Computed values

Within PBEsol, the (11-20) surface of Y3PS2 (space group P-3m1) (5.8 Å film) is found to have a workfunction of 2.96 eV.

Within PBEsol, NbRhPt₃ (space group Cmcm) (remark: without LO-TO splitting) is found to have a highest Γ-point phonon frequency of 223 cm⁻¹.

Within r2SCAN, an YZrB₄(112̄0) slab (space group P6/mmm) (thickness t = 4.8 Å) is found to have a workfunction of 3.56 eV.

Within PET-OMAD-S (machine-learned potential), V₄Pt₅Au (space group P4/mmm) is found to have a G_Hill of 106.7 GPa, an isotropic Young's modulus in the Voigt–Reuss–Hill (VRH) scheme of 278.8 GPa, a c11 of 463.9 GPa, a c12 of 101.0 GPa, a c13 of 166.9 GPa and a c33 of 365.8 GPa.

Ba₂CuO₃ (space group Immm) was studied in r2SCAN, where its ΔE_f equals -2.18 eV atom⁻¹.

Tungsten substituting for silicon in davemaoite (calcium metasilicate) (space group Pm3̄m) (1 out of 8) was studied in SCAN+rVV10, where its M_tot per cell equals 2 μB.

Within HSE06, Sn substituting for Ca in CaGeO3 perovskite (space group Pnma) (1 in 8) is found to have a calculated HOMO-LUMO energy gap ΔE_HL of 1.862 eV.

Ba₃Ru₂O₈ (space group R3̄m) was studied in PBEsol, where its ΔE_f equals -1.87 eV atom⁻¹.

Within MACE-MPA-0 (machine-learned potential), the (001) surface of IrIn2O6 (space group P42/mnm) (14.7 Å film) is found to have an E_surf of 1.22 J m-2.

Within r2SCAN+rVV10, germanium substituting for aluminum (next to 3 P and 1 Sb) in Al₅PAsSb₃ (space group R3m) (1 out of 20) (remark: doubtful: the moment doesn't fit the electron count, so bands are partly filled on this k-mesh) is found to have a M_tot per cell of 0.556 μB and a largest atomic spin magnetic moment of 0.092 μB.

Within PBEsol, O substituting for N (next to 3 Hf, 1 Sc and 2 Zr) in ScHf2ZrN4 (space group P2/m) (1 in 16) is found to have a substitutional energy of -1.33 eV.

Within r2SCAN, a (101̄0)-oriented film of Ni₂InGa₂ (around 11 Å in thickness, indices relative to the ordered structure's axes, outermost Ga exchanged for Al) is found to have an electronic DOS in a window of about ±0.2 eV centered on the Fermi energy of 0.443 states/eV per atom.

Within mBEEF, the neutral thallium vacancy in RbTlS₅ (space group Cm) (28-atom supercell, referenced to the pure elements) (remark: doubtful: it includes the strain energy of another functional's geometry) is found to have a formation energy E_f of 1.45 eV.

Within HSE06, a MgCu₂GeSe₄(100) slab (space group I4̄2m) (thickness t = 11.4 Å) is found to have a calculated E_gap of 1.54 eV.

Within HSE06, Sc₄GeTe₃ (space group Cmmm) is found to have an electronic DOS in a window of about ±0.4 eV centered on the Fermi energy of 0.389 states/eV per atom.

Within PBEsol, a neutral Ti vacancy (site 1 of 3) in TiCu2Al (space group P4mm) (48-atom cell, from the pure elements) is found to have a formation energy E_f of 1.78 eV.